crystal; case; functional; remark; result
pristine TiN (100) facet; "Ti atom (in Cl2Ti; bonded to 2 Cl, and to N of the surface) of the adsorbed product of the step TiCl3* → TiCl2* + Cl* (earlier: TiCl4 dissociates at its bond to Cl), coverage 0.86 per nm²"; PBEsol ΔSCF on r²SCAN+rVV10 geometries; "its lab check passed, but had no case like this; its calibration, in a metal, may not carry over; the product may have lower forms; less sure for a transition metal in a compound"; BE(Ti 2p3/2) relative to the Fermi edge with single-line experimental calibration 454.22 eV
OH-terminated anatase TiO₂(001) (4.7 terminal OH nm⁻²); "surface Ti atom (bonded to 5 O, and to F of the adsorbate; 1.7 Å below the adsorbate-free surface's top heavy atom; Ti-O 1.89 to 2.03 Å, Ti-adsorbate F 2.07 Å) beside intact adsorbed MoF6, coverage 0.78 per nm²"; HSE06 ΔSCF on r²SCAN+rVV10 geometries; "its lab check passed, but had no case like this; the real surface's full reconstruction is left out; its calibration, in a metal, may not carry over; at best metastable, as a reacted form is lower; less sure for a transition metal in a compound"; Ti 2p3/2 core ionization energy (relative to the vacuum level of the surface with no adsorbate, calibrated using one experimental peak) 464.17 eV